Simulation summary

## monoclinic Ga2O3, complex formed by lithium replacing gallium and hydrogen at an interstitial site, charge 0, spin 1/2, on the Ga site with 4 O at a mean 1.84 Å, about C1 symmetry, nucleus: Ga with 4 O at 1.83 to 1.86 Å, 3.28 Å from the atom with the most spin
r²SCAN on HSE06 geometries results
remark: the sign means little, as η is near 1
quadrupole coupling eQVzz/h of ⁶⁹Ga: 15.6 MHz

## wurtzite GaN in P63mc, hexagonal, gold at an interstitial site, charge +2, spin 1/2, about Cs symmetry, nucleus: Ga with 4 N at 1.94 to 1.96 Å, 3.24 Å from the atom with the most spin
HSE06 hybrid DFT results
quadrupole coupling eQVzz/h of ⁶⁹Ga: 2.83 MHz
field-gradient asymmetry η: 0.48
net spin on the atom (in its Voronoi cell): -0.001 electrons
net p spin on the atom (in its PAW sphere): -0.001 electrons